Computed values

Task: estimate the PBEsol result for Br/3C-SiC(111) (Si face, ε = −2.05%).
Answer: energy change upon grafting 0.383 eV per site

Task: estimate the VASP (PBE) result for Ge(111) terminated with 2/3 CF3 and 1/3 Sb.
Answer: energy change upon grafting 0.324 eV per site